DFT results

compound & symmetry & theory & volume-normalised absorption cross-section of a small spherical particle in water over 400–700 nm [μm²/μm³] & volume-normalised absorption cross-section of a small spherical particle in water over 700–1350 nm [μm²/μm³] \\
\hline
tetragonal GaZr$_{2}$ & I4/mcm & r²SCAN & 18 & 6.8 \\
tetragonal Ba$_{2}$Ga$_{7}$Pt & P-4m2 & r²SCAN & 15 & 5.6 \\
orthorhombic AuBa$_{2}$Cu & Pmc2$_{1}$ & r²SCAN & 32 & 7.3 \\
hexagonal AgAl$_{3}$Ca$_{3}$Sn$_{2}$ & P-62m & r²SCAN & 14 & 4.1 \\
monoclinic In$_{2}$Mg$_{7}$Zn$_{2}$ & C2/m & r²SCAN & 5.6 & 1.5 \\
Pt3Si & I4/mcm & r²SCAN & 12 & 4.0 \\
tetragonal AlSnTi$_{2}$ & I-4m2 & r²SCAN & 15 & 4.8 \\
orthorhombic NbZr & Pmmn & r²SCAN & 14 & 3.7 \\
YMg5Cu2 & Immm & r²SCAN & 19 & 4.1 \\
monoclinic MgPt$_{2}$Zn$_{2}$ & C2/m & r²SCAN & 23 & 4.4 \\
orthorhombic PRu$_{2}$Ta & Cmcm & r²SCAN & 9.0 & 3.1 \\
MgPt & P4/mmm & r²SCAN & 21 & 3.5 \\
tetragonal Al$_{4}$Mn$_{5}$V & P4/mmm & r²SCAN & 14 & 6.8 \\
tetragonal AlAu$_{2}$BaGe & P4/nmm & r²SCAN & 20 & 7.0 \\
hexagonal BiIn$_{2}$Pd$_{6}$ & P-62m & r²SCAN & 22 & 5.4 \\
FeRhPdCu & F-43m & r²SCAN & 11 & 3.7 \\